Crystal  Symmetry  System  experiment  Functional  Result
tetragonal TaIrCo$_2$  #123  applied [110]–[001] shear of +1.12%  -  DFT (PBE)  DOS near E$_F$ (about ±0.2 eV) 0.820 states/eV per atom; mean Fermi velocity ⟨v$_F$⟩ 2.989 10⁵ m/s; E(ε) − E(0) 0.978 meV atom⁻¹; τ$_{shear}$ 2.124 GPa
cubic Cu$_2$AgIn  #216  -  -  PET-OMat-S (machine-learned potential)  V/N 16 Å³/atom
tetragonal Al$_2$PSb  #115  -  -  DFT (PBE)  density 3.406 g cm⁻³; mean nearest-neighbor separation 2.494 Å; a-axis length 4.140 Å; length of lattice vector c 5.877 Å; average Al-site bond length (4 nearest neighbors) 2.542 Å
CsCl-type CsBr  Pm-3m  -  static permittivity = 6.5 (298 K, at 2 MHz)  DFT (PBEsol)  static ε$_r$ 8
rutile (titania)  -  +1.5% (001) biaxial strain  -  DFT (PBEsol)  E(ε) − E(0) 5.137 meV atom⁻¹; direction-averaged in-plane stress σ$_{ip}$ (positive for tension) 5.196 GPa
Cu3NbSe2S2  Cmm2  -1% biaxial strain in the (001) plane  -  DFT (r2SCAN)  V/N 21 Å³/atom
Cd4SSe3  Pmmm  -  -  r²SCAN+rVV10  V/N 22 Å³/atom
cubic CoPt  #221  -  CoPt (tetragonal, P4/mmm): saturation moment per atom = 1.18 μB  DFT (r2SCAN)  net magnetic moment μ 1.2 μB per atom
orthorhombic Zn$_3$SiTe  #47  -  -  revTPSS  DOS near E$_F$ (about ±0.2 eV) 0.268 states/eV per atom
trigonal Sb$_2$PCl  #156  -  -  PET-OMat-S (machine-learned potential)  V/N 28 Å³/atom
tetragonal Ta$_2$Nb$_2$CN$_3$  #123  at p = 2 GPa  -  DFT (PBE)  V/N 11 Å³/atom
FeCoPtNi  Pmmm  -  -  EAM (force field)  V/N 12 Å³/atom